Calculated properties

[r2SCAN+rVV10] hydroxylated (101) face of α-cristobalite SiO2 with 4.9 OH nm⁻² present as single silanols, band of the O-H stretch of hydrogen-bonded OH bonded to Si and Ta (one mode per cell) at the reacting site before the step Ta-O-H* + HfCl4 → Ta-O-HfCl3* + HCl (earlier: TaCl5 binds at O-H and loses Cl as HCl, then H2O replaces the grafted group's Cl with OH, releasing HCl (four times)), computational cell 1.6 nm² in area (remark: not checked against measurements): infrared intensity per cell for polarization perpendicular to the surface = 120 km/mol
[PBEsol] InGaZnO4 (amorphous, surface OH: 6.9 nm⁻²), band of the umbrella of CH3 bonded to C (2 modes per cell) at the reacting site before the step O-AlMe(OiPr)* + H2O → O-Al(OH)(OiPr)* + CH4 (earlier: AlMe2(OiPr) monomer binds at O-H and loses Me as CH4), computational cell 1.2 nm² in area (remark: not checked against measurements; one small patch, and a learned potential made the glass; rough, from few k-points): in-plane IR intensity per cell (x + y) = 59 km/mol
[PBEsol] otherwise hydrogen-covered silicon (110) face, band of the symmetric Ge-H stretch of GeH3 bonded to Ge (one mode per cell) at the reacting site after the step Ge2H6(g) → Ge2H5* + H* (at two bonded surface atoms (bare Si and bare Si)), computational cell 1.3 nm² in area (remark: not checked against measurements; the product may have lower forms; rough, from few k-points): in-plane IR intensity per cell (x + y) = 22 km/mol